First-principles data

Y2ZnGa (space group P4/mmm, No. 123) was studied in MS2, where its DOS within ~0.2 eV of EF equals 0.640 states/eV per atom and its mean Fermi velocity ⟨vF⟩ equals 3.651 10⁵ m/s. Within DFT-HSE06, LaInS2 (space group R-3m, No. 166) is found to have an atomic volume of 29 Å^3/atom. Within PET-MAD-S 1.6 (machine-learned potential), ordered Hg0.6Zn0.4S (space group Imm2, No. 44) is found to have a minimum optical phonon frequency ω_min at the Γ point (imaginary modes negative) of 20.28 1/cm, a lattice thermal conductivity at room temperature, averaged over x, y and z of 0.673 W/(m K) and an average lattice thermal conductivity of the isotopically pure crystal at room temperature of 0.680 W/(m K). Within r²SCAN-L, ordered Cd0.75Hg0.25SbAs (space group R3m, No. 160) (ε_biax = +3% in the (0001) plane) is found to have a DOS within ~0.4 eV of EF of 0.323 states/eV per atom and an average in-plane normal stress (+ tensile, − compressive) of 1.565 GPa. Within MACE-MPA-0 (machine-learned potential), KNaO (space group Cmce, No. 64) (remark: without LO-TO splitting) is found to have a highest Γ-point phonon frequency of 361 1/cm. Sc4Pt4Bi3Sb (space group P-43m, No. 215) was studied in BEEF-vdW, where its ΔEf equals -0.9 eV atom⁻¹. ordered In0.5Al0.5BSb2 (space group Pmm2, No. 25) was studied in PBEsol+D3, where its calculated band-gap energy equals 0.0 eV. Within DFT-r2SCAN, NbPt2 (space group Immm, No. 71) (+1% [010] uniaxial strain) is found to have a DOS within ~0.2 eV of EF of 0.518 states/eV per atom, a mean Fermi velocity ⟨vF⟩ of 6.520 10⁵ m/s, a strain energy Es of 1.047 meV atom⁻¹ and an axial stress under uniaxial loading (tensile positive) of 2.119 GPa. RbRhSe2 (space group R3m, No. 160) was studied in PET-MAD-S 1.6+D3(BJ) (machine-learned potential) (remark: without LO-TO splitting), where its highest Γ-point phonon frequency equals 222 1/cm. Within DFT-r2SCAN, AlB3N4 (space group P-4m2, No. 115) (+3% [110] uniaxial strain, lateral dimensions fixed) is found to have an average distance from each atom to its closest neighbor of 1.643 Å, a smallest first-neighbour distance of nitrogen of 1.616 Å and a d_max from N to its first coordination shell of 1.624 Å. Within DFT-PBEsol, RaAlO6I (space group P312, No. 149) is found to have a compression modulus of 97 GPa. B2NP (space group Pmn2_1, No. 31) (-0.75% [010] uniaxial strain) was studied in AM05, where its calculated band-gap energy equals 0.4 eV. CaIr2BP (space group I4mm) was studied in DFT-PBEsol, where its compression modulus equals 111 GPa. Within DFT-HSE06, Sc2InC (space group R3m) is found to have a ΔEf of -0.7 eV atom⁻¹. Ge3In2S6 (space group R3m, No. 160) was studied in rVV10, where its ΔEf equals -0.5 eV atom⁻¹. Gd3ScO (space group Pm-3m, No. 221) (under 1.5 GPa) was studied in AM05+U (remark: not the ground state), where its atomic volume equals 23 Å^3/atom.